DFT results

DFT-PBEsol run on RuNbN2 [P3m1], under 10 GPa pressure finished: electronic density of states near the Fermi level (within about 0.4 eV) = 0.584 states/eV per atom
RPBE run on Ga3AlSb4 [R3m], +2% uniaxial strain along [0001] finished: theoretical VBM–CBM gap = 0.00 eV
DFT (LDA) run on SbTaS4 [P-6m2] finished: theoretical VBM–CBM gap = 0.00 eV
DFT-PBEsol run on CuAu-ordered Ga2PAs [P-4m2] finished: compression modulus = 79 GPa
PET-OMat-S (machine-learned potential) run on HfZrV2O8 [Pm] finished: cell volume per atom = 18.7 Å^3/atom
DFT-PBE run on AsTaO4 [Cmmm] finished: ρ = 7.114 g/cm3, average nearest-neighbor distance = 2.021 Å, unit cell dimension a = 6.801 Å, b lattice parameter = 7.006 Å, lattice parameter c = 3.134 Å, avg. NN distance at the As site (6 neighbors) = 2.145 Å
DFT (LDA) run on B1 LiCl, under 4.5 GPa pressure finished: directional harmonic mean hole mass ⟨1/m_h*⟩⁻¹ = 1.092 mₑ
rev-vdW-DF2 run on CrS2 [P-3m1] (remark: doubtful: the cells may be in different spin or electronic states, so their differences needn't come from the stated change) finished: cell volume per atom = 16.8 Å^3/atom